Calculated properties

[r²SCAN] V_O + H near the interface of a-SiO2 on a-InGaZnO4 (model 2), in the amorphous SiO2, 1.7 Å away from interface 1 (remark: one site in one model; the passivant doesn't stay bonded at the defect; includes a wider rearrangement of the stack; an unsure charge correction; not checked against measurements): binding energy (positive if bound) relative to interstitial H 5.0 Å into the amorphous SiO2, Fermi level at the CBM of amorphous InGaZnO4 = 1.40 eV